Computed values

| Formula | System | Theory | Remark | Result |
|---|---|---|---|---|
| amorphous HfO2 with 6.7 OH per nm² | reaction O-H* + InCp → O-In* + CpH (InCp = (cyclopentadienyl)indium) at a full inhibitor layer of (dimethylamino)trimethylsilane (bound by SiMe3(NMe2) + H* → SiC3H9* + C2H7N; 2.5 per nm²), less one molecule per cell,, 1.19 nm² cell | ωB97M-V//r2SCAN+rVV10 | not checked against measurements; one patch of a glass that a learned potential made | transition-state energy (relative to the separated reactants) 0.22 eV; activation barrier (from the adsorbed state) 1.07 eV; shift of the transition-state energy by the inhibitor (inhibited less uninhibited surface, each at its best site) 0.06 eV; reaction energy (from the separated reactants to the adsorbed products) -0.67 eV; reaction energy (from the separated reactants to the separated products) -0.12 eV |
| bare W(110) | reaction AlMe2(OiPr) → AlC4H10O* + CH3* (AlMe2(OiPr) = isopropoxodimethylaluminium) at a full inhibitor layer of aniline (bound by aniline → C6H6N* + ½ H2; 2.7 per nm²), 1.48 nm² cell | optB88-vdW//r2SCAN+rVV10 | not checked against measurements; an unconfirmed saddle; the inhibitors move aside, over an unknown barrier; the top may be a constrained point on the way into the layer | transition-state energy (relative to the separated reactants) 0.00 eV; activation barrier (from the adsorbed state) 1.31 eV; shift of the transition-state energy by the inhibitor (inhibited less uninhibited surface, each at its best site) 2.54 eV |
| clean (100)-oriented TiN surface | reaction [C5H4N]* + Mo(CO)6 → [C5H4N]Mo(CO)5* + CO at a full inhibitor layer of pyridine (bound by pyridine → C5H4N* + ½ H2; 4.5 per nm²), less one molecule per cell,, in-plane cell area 1.78 nm² | rev-vdW-DF2//r2SCAN+rVV10 | not checked against measurements; from a constrained structure, not a true saddle | transition-state energy (relative to the separated reactants) 3.86 eV |